Simulation summary

We ran DFT (PBEsol) on magnesium silicide (Mg2Si) [Fm-3m] (+1.6% strain along [111], no Poisson relaxation) and found that its avg. NN distance r_NN is 2.744 Å, its minimum first-shell coordination distance d_min of Mg is 2.744 Å and its distance from magnesium to the furthest atom in its first coordination sphere is 2.778 Å.